formula	symmetry	functional	remark	ΔE_mix vs. R-3m CaMgAu4In2 and R-3m CaMgAg4In2 [meV/atom]
Ca2Mg2Ag3Au5In4	Cm	PET-OMat-S (machine-learned potential)	doubtful	-19.11